{"formula": "Sc2Ag4Zn3", "sg": "Fmmm", "xc": "r²SCAN", "energy of formation [eV/atom]": -0.28}
{"formula": "BaV(BF4)F6", "sg": "Pnma", "xc": "r²SCAN", "energy of formation [eV/atom]": -3.36}
{"formula": "Rb2USb2S6", "sg": "C2/m", "xc": "r2SCAN+rVV10", "energy of formation [eV/atom]": -1.08}
{"formula": "Mg4Zn3Sb2O12", "sg": "C2/c", "xc": "r²SCAN", "energy of formation [eV/atom]": -2.16}
{"formula": "La3CoSi3", "sg": "C2/m", "xc": "r²SCAN", "energy of formation [eV/atom]": -0.67}
{"formula": "Ca2Cu4AsP3", "sg": "P-4m2", "xc": "r²SCAN", "energy of formation [eV/atom]": -0.61}
{"formula": "K2CrHf2Se6", "sg": "C2/m", "xc": "r2SCAN+rVV10", "energy of formation [eV/atom]": -1.42}
{"formula": "YCuAl4Ge2", "sg": "R-3m", "xc": "r²SCAN", "energy of formation [eV/atom]": -0.42}
{"formula": "Mn3Co", "sg": "Immm", "xc": "r²SCAN", "energy of formation [eV/atom]": -0.12}
{"formula": "Na2CaCdSb2", "sg": "Pmc21", "xc": "r2SCAN+rVV10", "energy of formation [eV/atom]": -0.74}
{"formula": "La8As3P4", "sg": "C2/m", "xc": "r2SCAN+rVV10", "energy of formation [eV/atom]": -1.69}
{"formula": "RbPb3Br7", "sg": "C2/m", "xc": "r2SCAN+rVV10", "energy of formation [eV/atom]": -1.20}
{"formula": "La3Al2Ge4", "sg": "C2/m", "xc": "r²SCAN", "energy of formation [eV/atom]": -0.72}
{"formula": "Ca2LaZn9", "sg": "R-3m", "xc": "r²SCAN", "energy of formation [eV/atom]": -0.32}
{"formula": "Sr2Pd3AgAs4", "sg": "P-4m2", "xc": "r²SCAN", "energy of formation [eV/atom]": -0.76}
{"formula": "Ba3YMo2O9", "sg": "C2/m", "xc": "r2SCAN+U", "energy of formation [eV/atom]": -2.90}